When interstitial W (W_i) in rhombohedral tungsten(IV) sulfide (in the growth that favours it most) is calculated with r2SCAN+rVV10 with HSE06 band edges (remark: further charges may be stable), the formation energy with Fermi level in mid gap is 4.74 eV. We ran r2SCAN with HSE06 band edges on an Al-on-Hf substitution (Al_Hf) in monoclinic hafnium pyroarsenate (HfAs2O7) [P2_1/c] (remark: further charges may be stable) and found that its unpaired electrons (charge 0) is 1 and its unpaired electrons (charge -1) is 0.00. When a (102) slab of orthorhombic tellurium(IV) fluoride (TeF4) [P2_12_12_1] (terminated by F over half a plane of F, TeF3 (out of Te2F3), F, F, Te2F2 (out of Te2F3), F, half a plane of F and F and, on the other side, terminated by half a plane of F over F (out of Te2F3), Te (out of Te2F3), F, half a plane of F and F) is calculated with r2SCAN+rVV10, the mean surface energy is 0.25 J/m² and the mean tensile surface stress averaged over directions is 0.1 N/m. We ran r2SCAN with HSE06 band edges on a Si-on-Sb substitution (Si_Sb) in orthorhombic SbO(AsO4) [P2_12_12_1] (in the growth that favours it most) and found that its formation energy with Fermi level at valence band top (charge +1) is 1.70 eV, its formation energy with Fermi level at valence band top (charge 0) is 2.66 eV and its formation energy with Fermi level at valence band top (charge -1) is 4.45 eV. We ran r2SCAN+rVV10 with HSE06 band edges on a F-on-Te substitution (F_Te) in cubic CdZn3Te4 [P-43m] (in the growth that favours it most) and found that its formation energy with Fermi level at valence band top (charge +1) is 0.81 eV, its formation energy with Fermi level at valence band top (charge 0) is 2.23 eV, its formation energy with Fermi level at valence band top (charge -1) is 3.04 eV, its formation energy with Fermi level at valence band top (charge -2) is 5.49 eV and its formation energy with Fermi level at valence band top (charge -3) is 7.56 eV. When the C–C complex (C_Si–C_Si) in β-trisilicon tetranitride is calculated with HSE06, the binding energy (positive if they attract) (Fermi level at the valence band's top) is 0.32 eV, the binding energy (positive if they attract) (Fermi level at mid-gap) is -0.11 eV and the binding energy (positive if they attract) (between neutral defects) is -0.11 eV. We ran r2SCAN on the N–F complex (N_O–F_O) in bixbyite yttrium sesquioxide (remark: F_O–N_O(+5) may not be converged) and found that its binding energy (positive if they attract) (F_O(+1) + N_O(+4) → F_O–N_O(+5)) is -1.13 eV. When an interstitial H atom (H_i) in monoclinic Sn2TeSe6 [C2/m] is calculated with HSE06, the transition level above valence band (+1/0) is 0.59 eV and the transition level below conduction band (+1/0) is 0.00 eV. When an Al-on-Si substitution (Al_Si) in monoclinic silicon(IV) selenide (SiSe2) [P2_1/c] (site 4e at 0.16 0.15 0.28, in the growth that favours it most) is calculated with r2SCAN+rVV10 with HSE06 band edges (remark: further charges may be stable), the formation energy with Fermi level at valence band top (charge +1) is 1.34 eV, the formation energy with Fermi level at valence band top (charge 0) is 0.69 eV and the formation energy with Fermi level at valence band top (charge -1) is 1.53 eV. We ran r2SCAN with HSE06 band edges on an interstitial H atom (H_i) in tetragonal La2MoO6 [I4_1/acd] (in the growth that favours it most) and found that its formation energy with Fermi level in mid gap is 0.50 eV. When monoclinic Fe2TaTe3 [P2_1/m] is calculated with r2SCAN+rVV10, the nearest neighbours (Fe–Fe) is 2.37 Å, the nearest neighbours (Fe–Te) is 2.63 Å and the nearest neighbours (Ta–Te) is 2.74 Å. We ran r2SCAN+rVV10 on the (001) surface of V3O6(AsO4) [P-4m2] (ending in 5 O over V) and found that its surface energy is 0.20 J/m2. We ran HSE06 on the Cl–Ca complex (Cl_O–Ca_Al) in α-aluminum(III) oxide (remark: Ca_Al–Cl_O(-2) has rearranged away from the named sites; the host may rearrange around Ca_Al–Cl_O(-2); at or just beyond a band edge in HSE06) and found that its transition level above valence band (0/-2) is 8.16 eV and its transition level below conduction band (0/-2) is -0.05 eV. We ran HSE06 on a (001) slab of tetragonal MgHfN2 [I4_1/amd] (terminated by N over MgHf, from the bulk band edges) and found that its electron affinity is 3.01 eV. We ran r2SCAN on the (023) surface of karrooite (MgTi2O5) [Cmcm] (ending in O over O and O) and found that its outer atoms move out from slab middle (O) is 0.02 Å. When a (10-2) slab of monoclinic Pb2CrF7 [P2_1/c] (terminated by F over F, F and F, from the bulk band edges) is calculated with HSE06, the ionization energy is 8.05 eV.